DFT results

- Ti2PdB2 in Cmmm, No. 65: AM05 (remark: doubtful: it includes the strain energy of another functional's geometry) ΔHf -0.87 eV/atom
- Y2InGaN4 in Amm2, No. 38: LDA ΔHf -0.96 eV/atom
- Y3In3ZrTe8 in R-3m, No. 166: rMS-RPBEl ΔHf -0.99 eV/atom
- Ba2BN2H in R-3m: PET-MAD-S 1.6 (machine-learned potential) ΔHf -1.07 eV/atom
- Zr2Nb2VN5 in P3m1, No. 156: PBEsol ΔHf -1.34 eV/atom
- CaSrSb in I4/mmm, No. 139: LAK (remark: doubtful: it includes the strain energy of another functional's geometry) ΔHf -0.82 eV/atom
- NbW3CN3 in P-6m2, No. 187: WC (remark: doubtful: it includes the strain energy of another functional's geometry) ΔHf -0.60 eV/atom
- ScTaO2 in R3m, No. 160: PBEsol ΔHf -2.13 eV/atom